Relaxed structures from a DFT study of the aqueous equilibrium [Ru(C2H7NO)2(H2O)2]³⁺ ⇌ [Ru(C2H6NO)(C2H7NO)(H2O)2]²⁺ + H⁺; ligand, in any protonation state: ethanolamine

They can include metastable forms and fragments. Learned potentials proposed many of the starting structures.

A dissolved species (4 C, 17 H, 2 N, 4 O and 1 Ru atoms, charge +2, doublet), relaxed in B3LYP-D4 in a continuum of water:
28
pbc="F F F"
Ru -0.108 0.321 0.356
N 1.384 -0.46 -0.855
C 1.997 -1.642 -0.19
C 2.176 -1.335 1.283
O 0.912 -0.872 1.832
H 2.095 0.264 -1.011
H 1.039 -0.722 -1.784
H 1.315 -2.493 -0.325
H 2.965 -1.888 -0.652
H 2.887 -0.511 1.436
H 2.515 -2.217 1.842
N -1.103 1.344 -1.159
C -1.899 0.334 -1.919
C -2.379 -0.703 -0.916
O -1.267 -1.126 -0.132
H -1.731 2.05 -0.76
H -0.48 1.853 -1.793
H -1.226 -0.134 -2.652
H -2.732 0.814 -2.454
H -2.814 -1.575 -1.431
H -3.157 -0.268 -0.26
O 1.228 1.909 0.849
O -1.537 1.099 1.736
H -1.299 0.992 2.672
H 1.814 1.774 1.613
H 0.368 -1.635 2.094
H -1.811 2.027 1.636
H 0.849 2.798 0.942

A dissolved species (4 C, 19 H, 2 N, 5 O and 1 Ru atoms, charge +2, doublet), relaxed in B3LYP-D4 in a continuum of water:
31
pbc="F F F"
Ru 0.319 0.386 -0.445
N -0.895 2.068 -0.252
C 0.015 3.179 0.154
C 1.007 2.609 1.154
O 1.528 1.374 0.668
H -1.629 1.944 0.454
H -1.387 2.314 -1.116
H -0.554 4.022 0.575
H 0.538 3.523 -0.75
H 1.837 3.314 1.327
H 0.507 2.43 2.126
N -0.612 -0.467 1.224
C -0.253 -1.833 1.701
C -0.835 -2.965 0.877
O -0.236 -3.04 -0.43
H -1.628 -0.429 1.075
H -0.442 0.183 1.999
H -0.648 -1.949 2.722
H 0.842 -1.904 1.757
H -0.646 -3.905 1.417
H -1.926 -2.838 0.771
O 1.747 -1.238 -0.592
O -1.076 -0.766 -1.621
O 1.133 1.168 -2.244
H 1.438 0.506 -2.887
H 2.304 -1.181 -1.385
H -1.074 -0.577 -2.573
H -0.37 -3.926 -0.8
H -0.87 -1.725 -1.506
H 0.606 1.814 -2.745
H 1.258 -2.092 -0.657

A dissolved species (4 C, 19 H, 2 N, 5 O and 1 Ru atoms, charge +2, doublet), relaxed in B3LYP-D4 in a continuum of water:
31
pbc="F F F"
Ru -0.415 0.49 -0.959
N 0.125 -1.522 -0.669
C 0.412 -2.104 0.673
C -0.813 -2.292 1.544
O -1.382 -1.022 1.91
H 0.951 -1.687 -1.253
H -0.616 -2.08 -1.107
H 1.155 -1.473 1.178
H 0.862 -3.097 0.525
H -0.505 -2.834 2.451
H -1.572 -2.895 1.017
N 1.562 1.106 -1.214
C 2.253 1.109 0.108
C 1.314 1.674 1.16
O 0.017 1.049 1.005
H 1.589 2.048 -1.62
H 2.079 0.51 -1.868
H 3.176 1.705 0.06
H 2.521 0.071 0.347
H 1.69 1.489 2.174
H 1.163 2.754 1.017
O -0.687 0.094 -2.833
O -1.074 2.509 -1.222
O -2.412 -0.127 -0.465
H -1.93 -1.126 2.703
H -0.243 0.396 1.694
H -1.327 -0.626 -2.964
H -1.944 2.584 -1.651
H -0.494 3.125 -1.702
H -2.371 -0.404 0.482
H -3.082 0.575 -0.521

A dissolved species (4 C, 17 H, 2 N, 4 O and 1 Ru atoms, charge +2, doublet), relaxed in B3LYP-D4 in a continuum of water:
28
pbc="F F F"
Ru -0.119 0.408 -0.533
N -0.618 0.693 1.455
C -1.848 -0.08 1.782
C -2.837 0.083 0.648
O -2.175 -0.23 -0.609
H 0.142 0.418 2.086
H -0.775 1.693 1.623
H -2.285 0.27 2.73
H -1.56 -1.135 1.895
H -3.711 -0.569 0.771
H -3.17 1.127 0.557
N 1.889 0.928 -0.395
C 2.653 -0.153 0.29
C 2.138 -1.499 -0.173
O 0.701 -1.46 0.037
H 2.25 1.057 -1.346
H 2.04 1.818 0.091
H 3.728 -0.064 0.078
H 2.496 -0.041 1.372
H 2.567 -2.316 0.423
H 2.341 -1.669 -1.242
O 0.357 -0.02 -2.604
O -0.653 2.183 -1.046
H -1.571 2.387 -0.799
H 0.116 -0.921 -2.88
H -2.243 -1.183 -0.791
H -0.117 0.57 -3.215
H 0.265 -2.295 -0.206

A dissolved species with 12 outer waters (4 C, 41 H, 2 N, 16 O and 1 Ru atoms, charge +2, doublet), relaxed in B3LYP-D4 in a continuum of water:
64
pbc="F F F"
Ru 0.119 -0.072 -0.524
N 1.591 -0.555 -1.907
C 2.045 -1.949 -1.659
C 2.241 -2.143 -0.166
O 1.078 -1.663 0.532
H 2.378 0.109 -1.815
H 1.265 -0.466 -2.873
H 1.266 -2.627 -2.035
H 2.982 -2.153 -2.199
H 3.104 -1.56 0.19
H 2.406 -3.203 0.073
N -0.735 1.447 -1.668
C -1.508 0.802 -2.761
C -2.14 -0.458 -2.195
O -1.149 -1.2 -1.485
H -1.352 2.023 -1.086
H -0.032 2.087 -2.062
H -0.801 0.543 -3.563
H -2.265 1.488 -3.17
H -2.558 -1.082 -3.001
H -2.966 -0.191 -1.51
O 1.507 1.112 0.487
O -1.294 0.326 0.992
H -1.025 -0.015 1.889
H 1.714 0.841 1.426
H 0.511 -2.39 0.926
H -1.598 1.276 1.061
H 1.395 2.095 0.446
O 1.96 0.263 2.965
H 1.101 -0.175 3.175
H 2.066 0.957 3.632
O -4.724 1.739 0.144
H -5.497 2.044 0.643
H -4.563 0.816 0.453
O -2.489 -3.067 -0.097
H -3.149 -2.466 0.304
H -1.944 -2.446 -0.653
O -0.563 -3.251 1.771
H -0.33 -4.172 2.037
H -1.331 -3.298 1.14
O -0.513 -0.939 3.205
H -0.567 -1.854 2.827
H -1.064 -0.936 4.001
O 1.526 3.125 -2.605
H 2.345 2.578 -2.517
H 1.704 3.767 -3.308
O 4.197 3.138 0.236
H 3.279 3.475 0.32
H 4.351 2.633 1.049
O 3.675 1.559 -1.958
H 4.454 1.503 -2.531
H 3.964 2.066 -1.158
O 1.455 3.747 0.042
H 1.378 3.697 -0.943
H 0.781 4.372 0.347
O -2.272 2.758 0.757
H -3.216 2.511 0.585
H -2.289 3.392 1.489
O 0.105 -5.815 2.513
H -0.143 -6.018 3.429
H 1.061 -5.98 2.48
O -3.875 -0.785 0.98
H -4.103 -0.913 1.914
H -2.952 -0.445 0.989
